{"formula": "missing O atom with 2 H atoms added, near the boundary of amorphous Al2O3 on amorphous InGaZnO4", "case": "5.1 Å from interface 2 on the amorphous Al2O3 side", "xc": "HISS", "remark": "one site in one model; the passivant doesn't stay bonded at the defect; includes a wider rearrangement of the stack; an unsure charge correction; the same calculation in HSE06 missed its lab check", "E(+4/+2) − E_V, with E_V of amorphous InGaZnO4 [eV]": 3.36}
{"formula": "O vacancy with added N near the amorphous SiO2/amorphous InGaZnO4 interface (model 2)", "case": "1.2 Å from interface 1 on the amorphous InGaZnO4 side", "xc": "TASK", "remark": "one site in one model; the glass itself may hold the carrier; the same calculation in HSE06 missed its lab check", "E(+1/0) − E_V, with E_V of amorphous InGaZnO4 [eV]": 0.67, "E(0/-1) − E_V, with E_V of amorphous InGaZnO4 [eV]": 1.68}
{"formula": "near-interface oxygen vacancy in a-HfO2/a-InGaZnO4", "case": "interface 1, depth 0.7 Å into a-InGaZnO4, CN(Hf) = 1, CN(In) = 1, CN(Zn) = 1", "xc": "TASK", "remark": "one site in one model; the glass itself may hold the carrier; a nearby site is lower; a lower state of another sort isn't counted; a lower structure may be missing; the same calculation in HSE06 missed its lab check", "E(+2/0) − E_V, with E_V of amorphous InGaZnO4 [eV]": 1.67}